DFT results

compound, space group, method, ρph(300 K) along the best-conducting direction (r2SCAN) [μΩ cm], resistivity anisotropy ρ_max/ρ_min (r2SCAN), ρph(77 K) from Ziman's formula with r2SCAN [μΩ cm], "temperature coefficient of resistivity (TCR) due to electron-phonon scattering at 300 K, calculated with r2SCAN [% per K]", "τ_Drude (300 K, r2SCAN) [fs]", r2SCAN plasma frequency [eV]
Ca₃YPt₄, "Pm, No. 6", r2SCAN meta-GGA, 9.09, 2.04, 2.37, 0.348, 31.1, 3.64